First-principles data

Formula; System; Theory; Remark; Result
Cl-terminated Si(100)-(2×1) (one Cl per dimer atom); "C atom (in C4H11N; bonded to 3 H and C; one of 3 alike) of reacted tBuNH2 (bonded to the surface, from which Cl came loose), areal coverage of 0.85 per square nanometer"; PBEsol ΔSCF on r2SCAN+rVV10 geometries; "not checked against measurements; other products may be lower"; core-level C 1s binding-energy shift (relative to C bonded to 3 H and C in gaseous tBuNH2) -0.15 eV
bare Cu(111); "C atom (bonded to 3 H and N; one of 4 alike) of intact adsorbed Mo(NtBu)2(NMe2)2, coverage 0.67 per nm²"; PBEsol ΔSCF on r2SCAN+rVV10 geometries; not checked against measurements; core-level C 1s binding-energy shift (relative to C bonded to 3 H and N in gaseous Mo(NtBu)2(NMe2)2, after adding the adsorbate-free surface's work function) -0.40 eV
adsorbate-free Al (111) facet; "C atom (bonded to 3 F and C; one of 2 alike) of intact adsorbed hexafluoroacetylacetone (enol), areal coverage of 0.91 per square nanometer"; RPBE ΔSCF on r2SCAN+rVV10 geometries; not checked against measurements; core-level C 1s binding-energy shift (relative to C bonded to 3 F and C in gaseous Hhfac, a mean over 2 such atoms, after adding the adsorbate-free surface's work function) -2.77 eV
hydroxylated monoclinic HfO2(-111), with 2.3 terminal OH and 2.3 bridging OH per nm²; "C atom (bonded to O and Cr; one of 5 alike) of intact adsorbed Cr(CO)6, coverage 0.76 per nm²"; PBEsol ΔSCF on r2SCAN+rVV10 geometries; "not checked against measurements; a bond of the surface opens; less sure, as electrons probably drifted into a level that the hole pulls down"; C 1s core-level shift with respect to the C atom bound to O and Cr in gaseous Cr(CO)6 -1.71 eV
adsorbate-free Mo (110) facet; C atom (bonded to 2 H and 2 C) of intact adsorbed (2,4-dimethylpentadienyl)(ethylcyclopentadienyl)ruthenium, areal coverage of 0.89 per square nanometer; PBEsol ΔSCF on r2SCAN+rVV10 geometries; "not checked against measurements; partly dissociated, with a bond stretched by over 18%"; core-level C 1s binding-energy shift (relative to C bonded to 2 H and 2 C in gaseous Ru(EtCp)(dmpd), after adding the adsorbate-free surface's work function) -0.68 eV
β-Si3N4(0001) with 6.0 F and 6.0 NH per nm²; "C atom (bonded to 3 H and Al; one of 2 alike) of intact adsorbed AlMe2(OiPr), areal coverage of 0.67 per square nanometer"; HSE06 ΔSCF on r2SCAN+rVV10 geometries; "not checked against measurements; at best metastable, as a reacted form is lower"; chemical shift of the carbon 1s binding energy relative to carbon bound to 3 H and Al in dimethylaluminium isopropoxide vapour -1.20 eV
adsorbate-free Co (0001) facet; C atom (bonded to 3 F and C) of intact adsorbed CF3COOH, areal coverage of 1.19 per square nanometer; RPBE ΔSCF on r2SCAN+rVV10 geometries; not checked against measurements; C 1s binding energy shift with respect to C bound to 3 F and another C in gaseous CF3COOH (adsorbate-free surface's work function added) -2.67 eV
Ru(0001), with a quarter layer of O in hcp hollows (2×2); "C atom (bonded to H and 2 C, and to Ru of the surface; one of 2 alike) of intact adsorbed NiCp2, coverage 0.99 per nm²"; RPBE ΔSCF on r2SCAN+rVV10 geometries; "not checked against measurements; partly dissociated, with a bond stretched by over 18%"; XPS chemical shift of C 1s vs. C bonded to 4 H in CH4(g) (adsorbate-free surface work function added) -2.44 eV
α-cristobalite SiO2(101) with 4.9 Q³ silanols/nm²; "C atom (in C12H15Hf; bonded to 3 H and C; one of 2 alike) of the adsorbed product of the step O-Hf(MeCp)2(OMe)* → O-HfH(MeCp)2* + H2C=O (earlier: Hf(MeCp)2Me(OMe) binds at O-H and loses Me as CH4), areal coverage of 0.61 per square nanometer"; r2SCAN ΔSCF on r2SCAN+rVV10 geometries; "not checked against measurements; the product may have lower forms"; core-level C 1s binding-energy shift (relative to C bonded to 3 H and C in gaseous Hf(MeCp)2Me(OMe)) 0.12 eV
Si0.5Ge0.5(100) surface with OH bound to the Si atom and H to the Ge atom of each dimer, on alternating sides of the row; "C atom (bonded to 3 H and N; one of 8 alike) of intact adsorbed Hf(NMe2)4, areal coverage of 0.82 per square nanometer"; HSE06 ΔSCF on r2SCAN+rVV10 geometries; "not checked against measurements; one random arrangement of the alloy; at best metastable, as a reacted form is lower"; core-level shift of C 1s, referenced to C bonded to 3 H and N in isolated Hf(NMe2)4, mean of 8 such atoms -0.51 eV
4H-SiC; C_{i}-Ti_{Si}, 4H polytype, charge -2, on the Si site with 4 C at 1.88 to 1.89 Å and the C site with 4 Si at 1.88 to 1.90 Å, atom: C with 1 C at 1.46 Å, 2 Si at 1.73 to 1.85 Å and 1 Ti at 1.96 Å, part of the defect; HSE06 ΔSCF on r2SCAN geometries; such values missed their lab check; C 1s core-level shift with respect to the site-averaged pristine bulk value -2.43 eV
bare NiSi(010), in the setting Pnma, whose b is the shortest axis; "C atom (in C2H6Pt; bonded to 3 H and Pt) of reacted Pt(MeCp)Me3 (split into C2H6Pt (on Ni and Si), C6H7 (on Ni and Si) and CH3 (on Si)), coverage 0.89 per nm²"; RPBE ΔSCF on r2SCAN+rVV10 geometries; "not checked against measurements; the thin slab distorts; the surface is metastable, as it has a lower form; other products may be lower"; C 1s binding energy plus the adsorbate-free surface's work function, minus the 1s binding energy of C bonded to 3 H and Pt in gas-phase Pt(MeCp)Me3 -1.24 eV